Simulation summary

compound & system & method & ground-state q$_{Bader}$(Rh) [e] & atoms-in-molecules (AIM) charge on Rh with the core vacancy present and its charge counted [e] \\
\hline
adsorbate-free Rh (111) facet & surface Rh atom (bonded to 9 Rh, and to O of the adsorbate; 0.1 Å above the adsorbate-free surface's top heavy atom) beside intact adsorbed H2O, adsorption density 1.01 nm⁻² & r2SCAN on r2SCAN+rVV10 geometries & 0.10 & -0.03 \\